{"compound": "Sr2Rh3Ir", "space_group": "R-3m", "system": "(0001) slab, terminated by half a layer of Ir, with Sr beneath", "method": "r²SCAN", "direction-averaged surface stress (tensile positive) [N/m]": 1.8}
{"compound": "Nb2BN", "space_group": "Cmcm", "system": "(010) slab, N-terminated, with Nb beneath", "method": "r²SCAN", "direction-averaged surface stress (tensile positive) [N/m]": 4.1}
{"compound": "InSb (indium antimonide)", "system": "(100) slab, terminated by half a layer of In, with Sb beneath", "method": "r2SCAN+rVV10", "direction-averaged surface stress (tensile positive) [N/m]": 0.4}
{"compound": "Ba4Pt", "space_group": "P2/m", "system": "(100) slab, Ba-terminated, with Ba and Pt beneath", "method": "r2SCAN+rVV10", "direction-averaged surface stress (tensile positive) [N/m]": -0.2}
{"compound": "Nb4FeP", "space_group": "P4/mcc", "system": "(110) slab, terminated by half a layer of Nb, with Nb beneath", "method": "r²SCAN", "direction-averaged surface stress (tensile positive) [N/m]": 0.6}
{"compound": "YPdSi", "space_group": "Pmmn", "system": "(001) surface, ending in Pd over Si", "method": "r²SCAN", "direction-averaged surface stress (tensile positive) [N/m]": 0.5}
{"compound": "La2NiRh2", "space_group": "Cmce", "system": "(001) surface, ending in half a plane of Ni over La", "method": "r²SCAN", "direction-averaged surface stress (tensile positive) [N/m]": 2.0}
{"compound": "ZrTi2Ga4", "space_group": "I4/mmm", "system": "(100) slab, terminated by 2 Ga, with ZrTi2 beneath", "method": "r²SCAN", "direction-averaged surface stress (tensile positive) [N/m]": 3.1}
{"compound": "Ca3Cu4Al2", "space_group": "C2/m", "system": "(001) surface, ending in Ca over Cu", "method": "r²SCAN", "direction-averaged surface stress (tensile positive) [N/m]": 1.0}
{"compound": "SnGeTe2", "space_group": "Pnma", "system": "(100) surface, ending in 2 Te over Sn", "method": "r2SCAN+rVV10", "direction-averaged surface stress (tensile positive) [N/m]": 0.4}
{"compound": "BaAuSeF", "space_group": "Cmme", "system": "(201) slab, Ba-terminated, with Se beneath", "method": "r²SCAN", "direction-averaged surface stress (tensile positive) [N/m]": 0.0}
{"compound": "Cd4Te3Se", "space_group": "R3m", "system": "(11-20) surface, ending in Cd4Te3Se over Cd4Te3Se", "method": "r2SCAN+rVV10", "direction-averaged surface stress (tensile positive) [N/m]": 0.3}
{"compound": "tetragonal Mn3Ge", "space_group": "I4/mmm", "system": "(112) slab, Mn3Ge-terminated, with Mn3Ge beneath", "method": "r²SCAN", "direction-averaged surface stress (tensile positive) [N/m]": -0.8}
{"compound": "La5Pt2", "space_group": "C2/c", "system": "(100) surface, ending in La over Pt", "method": "r²SCAN", "direction-averaged surface stress (tensile positive) [N/m]": 0.4}
{"compound": "fergusonite YNbO4", "space_group": "C2/c", "system": "(11-1) surface, ending in O over Y", "method": "r²SCAN", "direction-averaged surface stress (tensile positive) [N/m]": 1.0}
{"compound": "AgCuNi2F8", "space_group": "Cmmm", "system": "(010) slab, F-terminated, with F and AgCuNi2F4 beneath", "method": "r²SCAN", "direction-averaged surface stress (tensile positive) [N/m]": 1.3}